Compound, System, Theory, Remark, "E(+5/+4) − EV, with EV of amorphous InGaZnO4 [eV]"
O vacancy–NH complex near the amorphous SiO2/amorphous InGaZnO4 interface (model 2), 0.5 angstroms inside the InGaZnO4 (amorphous) from interface 1, DFT-HSE06, one site in one model; one charge is only metastable; the passivant doesn't stay bonded at the defect; includes a wider rearrangement of the stack; an unsure charge correction; this method missed its lab check, 4.10